DFT results

With r²SCAN, we obtain for Cu2Al5 (C2/c) an unscreened Drude ħω_p of 5.67 eV, a minimum unscreened ħω_p over polarizations of 4.75 eV, a lowest bulk plasmon energy of 15.67 eV, a localized surface plasmon resonance quality factor −ε1/ε2 at 633 nm of 0.52, a solar absorptivity of the opaque material of 24 % and a visible transmittance T_vis at a film thickness of 10 nm of 9 %.
With r²SCAN, we obtain for Mn2CoGe (P4/mmm) an unscreened Drude ħω_p of 5.04 eV, a minimum unscreened ħω_p over polarizations of 4.81 eV, a lowest bulk plasmon energy of 17.67 eV, a solar absorptivity of the opaque material of 44 %, a visible transmittance T_vis at a film thickness of 10 nm of 28 % and a width of the hyperbolic region of 0.00 eV.
Calculations on La8Ir3PtAu4 (R-3m) with r²SCAN yield an unscreened Drude ħω_p of 3.44 eV, a minimum unscreened ħω_p over polarizations of 3.25 eV, a lowest bulk plasmon energy of 11.18 eV, a localized surface plasmon resonance quality factor −ε1/ε2 at 633 nm of 0.86, a solar absorptivity of the opaque material of 44 % and a visible transmittance T_vis at a film thickness of 10 nm of 45 %.
With r2SCAN+rVV10, we obtain for Y4InS2 (Cmcm) an unscreened Drude ħω_p of 2.58 eV, a minimum unscreened ħω_p over polarizations of 1.75 eV, a lowest bulk plasmon energy of 13.43 eV, a solar absorptivity of the opaque material of 51 %, a visible transmittance T_vis at a film thickness of 10 nm of 36 % and a width of the hyperbolic region of 0.00 eV.
With r²SCAN, we obtain for ScMg2Ag8 (C2/m) an unscreened Drude ħω_p of 5.03 eV, a minimum unscreened ħω_p over polarizations of 4.59 eV, a lowest bulk plasmon energy of 8.87 eV, a localized surface plasmon resonance quality factor −ε1/ε2 at 633 nm of 0.81, a solar absorptivity of the opaque material of 28 % and a visible transmittance T_vis at a film thickness of 10 nm of 25 %.
Calculations on Ti3Ir2Zn3 (P-62m) with r²SCAN yield an unscreened Drude ħω_p of 3.16 eV, a minimum unscreened ħω_p over polarizations of 3.01 eV, a lowest bulk plasmon energy of 14.01 eV, a solar absorptivity of the opaque material of 41 %, a visible transmittance T_vis at a film thickness of 10 nm of 20 % and a width of the hyperbolic region of 0.00 eV.
With r²SCAN, we obtain for Ca3Cu2Sn3 (C2/m) an unscreened Drude ħω_p of 3.93 eV, a minimum unscreened ħω_p over polarizations of 3.10 eV, a lowest bulk plasmon energy of 12.46 eV, a localized surface plasmon resonance quality factor −ε1/ε2 at 633 nm of 0.40, a solar absorptivity of the opaque material of 39 % and a visible transmittance T_vis at a film thickness of 10 nm of 34 %.
With r²SCAN, we obtain for TiCuAuZn (F-43m) an unscreened Drude ħω_p of 3.76 eV, a lowest bulk plasmon energy of 13.54 eV, an onset of interband transitions of 0.46 eV, a solar absorptivity of the opaque material of 48 %, a visible transmittance T_vis at a film thickness of 10 nm of 37 % and an average interband ε₂ between 800 and 2500 nm of 33.